Calculated properties

Task: estimate the r2SCAN+rVV10 result for the band of the Si-H stretch of SiH bonded to three O (8 modes per cell) on α-cristobalite SiO2(101) with 4.9 Si-H per nm² (1.6 nm² supercell) (remark: not checked against measurements).
Answer: per-cell infrared absorption intensity for light polarized normal to the surface 310 km/mol

Q: What does DFT-PBEsol give for the band of the Si-H stretch of SiH bonded to three Si (one mode per cell) at the reacting site after the step SnH4(g) → SnH3* + H* (at the two atoms of one dimer (bare Si and bare Si)) on clean Si(001)-2×1 (2.4 nm² cell) (remark: not checked against measurements; the product may have lower forms; rough, from few k-points)?
A: The infrared intensity per cell, sum of the two in-plane polarizations is 11 km/mol.

Q: What does r2SCAN+rVV10 give for the band of the scissor of NH2 bonded to Si (5 modes per cell) at the reacting site before the step N-H* + Hf(NMe2)4 → N-Hf(NMe2)3* + HNMe2 on β-Si3N4(0001) covered with NH2 (6.0 nm⁻²) and NH (6.0 nm⁻²) (1.5 nm² supercell) (remark: not checked against measurements)?
A: The per-cell infrared absorption intensity for light polarized normal to the surface is 150 km/mol.